crystal, symmetry, functional, result
rock salt AgF, -, DFT-r2SCAN, interband ε2 (0.5 eV) 0.00; interband ε2 (0.75 eV) 0.00; interband ε2 (1 eV) 0.00; interband ε2 (1.25 eV) 0.00; interband ε2 (1.5 eV) 0.31; interband ε2 (2 eV) 1.8
Cs₂Sn₂SeS₂, No. 12, r2SCAN+rVV10, "electrons per atom (filled shells, Cs 5p) 6.0; band centre from the valence band top (filled shells, Cs 5p) -9.25 eV; electrons per atom (filled shells, Sn 5s) 1.7; band centre from the valence band top (filled shells, Sn 5s) -6.52 eV; electrons per atom (filled shells, Sn 5p) 2.0; electrons per atom (filled shells, Se 4p) 4.9"
AgTe₂Se₄, No. 2, r2SCAN+rVV10, "electrons per atom (filled shells, Ag 4d) 9.8; band centre from the Fermi level (filled shells, Ag 4d) -4.14 eV; electrons per atom (filled shells, Te 5s) 2.0; band centre from the Fermi level (filled shells, Te 5s) -11.56 eV; electrons per atom (filled shells, Te 5p) 3.4; electrons per atom (filled shells, Se 4p) 4.4"
Rb₂AuPuO₆, No. 139, r2SCAN+U, nearest neighbours (Pu–O) 1.82 Å; nearest neighbours (Au–O) 1.98 Å; nearest neighbours (Rb–O) 2.95 Å
Sr₂Rh₄GaSb₃, No. 115, DFT-r2SCAN, states at the Fermi level 0.67 per eV per atom
Li₃Pt₂Si, No. 141, DFT-r2SCAN, mean Bader charge (Li) 0.85 e; mean Bader charge (Pt) -1.59 e; mean Bader charge (Si) 0.63 e
Ag₄SbTe, No. 123, DFT-r2SCAN, unscreened plasma energy of free electrons 3.61 eV; least unscreened plasma energy over polarisations 2.54 eV; lowest plasmon 11.74 eV; sunlight absorbed by an opaque piece 54 %; daylight through a 10 nm film 37 %; width of hyperbolic range 0.03 eV
C₈H₁₀CuN₄O₆, No. 2, r2SCAN+rVV10, "electrons per atom (filled shells, Cu 3d) 9.2; band centre from the valence band top (filled shells, Cu 3d) -2.15 eV; electrons per atom (filled shells, C 2p) 2.4; band centre from the valence band top (filled shells, C 2p) -5.94 eV; electrons per atom (filled shells, O 2p) 4.8; band centre from the valence band top (filled shells, O 2p) -4.22 eV"
CoFeCrO₄, No. 74, r2SCAN+U, gap slope with pressure 0.0 meV/GPa; calculated gap slope with log volume 0.00 eV; calculated least direct gap slope with log volume -0.65 eV; log moment slope with log volume 0.22; hydrostatic bulk modulus 200 GPa
BaPdAs, No. 194, r2SCAN+rVV10, volume 25.8 Å³/atom
LiYCdCl₆, No. 163, r2SCAN+rVV10, mean Bader charge (Li) 0.93 e; mean Bader charge (Y) 2.19 e; mean Bader charge (Cd) 1.22 e; mean Bader charge (Cl) -0.72 e
Al₂CrCl₈, No. 29, r2SCAN+U+rVV10, "electrons per atom (filled shells, Al 3p) 1.5; electrons per atom (filled shells, Cr 3d) 4.6; band centre from the valence band top (filled shells, Cr 3d) -1.85 eV; electrons per atom (filled shells, Cl 3p) 5.4; band centre from the valence band top (filled shells, Cl 3p) -3.47 eV"
Tl₃CdFe₂F₉, No. 5, r2SCAN+U, nearest neighbours (Fe–F) 2.01 Å; nearest neighbours (Cd–F) 2.21 Å; nearest neighbours (Tl–F) 2.93 Å
Y₄Ni₃Pd, No. 6, DFT-r2SCAN, shear modulus 18.4 GPa; Young's modulus 51.3 GPa; Poisson ratio 0.39; density 6.41 g/cm³; hydrostatic bulk modulus 75.3 GPa; universal anisotropy index 4.2
C₁₄H₃₂CaN₁₀O₁₆, No. 2, r2SCAN+rVV10, volume 8.8 Å³/atom
MgHfNiPt, F-43m, DFT-r2SCAN, plasma frequency 4.03 eV; rms Fermi velocity 4.60 ×10⁵ m/s; resistivity times mean free path 14.6 ×10⁻¹⁶ Ω m²
LaYPdAu, No. 38, DFT-r2SCAN, bulk modulus 79 GPa
Rb(O₂)₂, No. 64, DFT-r2SCAN, permittivity at 633 nm (ε1) 1.4; permittivity at 633 nm (ε2) 0.01
YCo₂B₂C, No. 139, DFT-r2SCAN, states at the Fermi level per eV per atom of its element (Y 4d) 0.20; states at the Fermi level per eV per atom of its element (Co 3d) 0.88; states at the Fermi level per eV per atom of its element (B 2p) 0.086; states at the Fermi level per eV per atom of its element (C 2p) 0.13
YVB₄, No. 191, DFT-r2SCAN, plasma frequency 3.99 eV; rms Fermi velocity 5.34 ×10⁵ m/s; resistivity times mean free path 17.4 ×10⁻¹⁶ Ω m²; lowest plasma frequency 2.89 eV; highest plasma frequency 4.44 eV; resistivity times mean free path along best axis 14.0 ×10⁻¹⁶ Ω m²
baylissite (K₂Mg(CO₃)₂·4H₂O), -, r2SCAN + SOC, r2SCAN gap with the coupling 5.55 eV
K₂CaZn₂Se₄, No. 12, r2SCAN+rVV10, calculated least direct gap 2.35 eV
VS₂, No. 187, r2SCAN+rVV10, quadrupole coupling size (S) 9.02 MHz; highest NQR line (S) 4.51 MHz
triplite-type Co₂(PO₄)F, -, r2SCAN+U, net magnetic moment 0.00 μB/atom